First-principles data

LAK on r2SCAN geometries gives a Zn atom (neighbours O at 1.87, 1.94 and 1.95 Å; nearest metal Zn at 2.79 Å; 2.41 Å from the defect) at an O vacancy (charge +2; the missing O was bonded to 4 Zn; nearest metals Zn at 2.1 Å, Zn at 2.4 Å, Zn at 2.5 Å, Zn at 2.5 Å and Zn at 3.0 Å) in amorphous Ga-Zn-O with Ga:Zn = 1:5 (remark: such values missed their lab check; a learned potential made the glass) a quadrupole coupling C_Q of ⁶⁷Zn of 49.3 MHz and a field-gradient asymmetry η of 0.48.
HSE06 on r2SCAN geometries gives a Zn atom (bonded to 4 O; 3.26 Å from the defect) at an O vacancy holding two H (charge 0; as two H on metals; the missing O was bonded to 1 Ga and 3 Zn; nearest metals Ga at 1.8 Å, Zn at 2.1 Å, Zn at 2.2 Å, Zn at 3.1 Å and Zn at 3.2 Å) in amorphous Ga-Zn oxide (Ga:Zn = 1:2) (remark: such values missed their lab check; a learned potential made the glass; includes a lasting rearrangement of the glass) a quadrupole coupling C_Q of ⁶⁷Zn of 24.6 MHz.
LAK on r2SCAN geometries predicts that a Zn atom (bonded to 4 O; 3.06 Å from the defect) at interstitial H (charge -1; as a hydroxyl; nearest metals Zn at 2.4 Å, Ga at 2.4 Å, In at 2.6 Å, In at 2.8 Å and Zn at 3.0 Å) in amorphous In-Ga-Zn-O (In:Ga:Zn = 2:1:3) (remark: such values missed their lab check; a learned potential made the glass; metals trap two of the electrons, and in HSE06 such forms are almost never as stable as charge +1) has a quadrupole coupling C_Q of ⁶⁷Zn of -16.6 MHz.
HSE06 on r2SCAN geometries gives a Zn atom (bonded to 3 O at 1.87 to 1.93 Å) in amorphous In-Zn-O with In:Zn = 1:1 (defect-free, quenched sample 5) (remark: such values missed their lab check; a learned potential made the glass) a quadrupole coupling C_Q of ⁶⁷Zn of 52.1 MHz.